{"formula": "elemental silicon", "case": "Cu_Si, in the q = -1 charge state", "xc": "r2SCAN meta-GGA", "remark": "rough, as its electronic state depends on the k-points; sensitive to a small gap between the defect's levels", "on-site force constant of Cu (softest direction) [eV/Å²]": 6.5, "on-site force constant of Cu (intermediate direction) [eV/Å²]": 10.1, "on-site force constant of Cu (stiffest direction) [eV/Å²]": 10.3}
{"formula": "germanium", "case": "Cu_i, in the q = +1 charge state", "xc": "HSE06 hybrid DFT", "remark": "rough, as an atom is too loosely held to be harmonic; rough, as it relaxed to another structure than r2SCAN's; that move may be an artifact of one k-point", "on-site force constant of Cu (softest direction) [eV/Å²]": 2.0, "on-site force constant of Cu (intermediate direction) [eV/Å²]": 2.0, "on-site force constant of Cu (stiffest direction) [eV/Å²]": 2.7}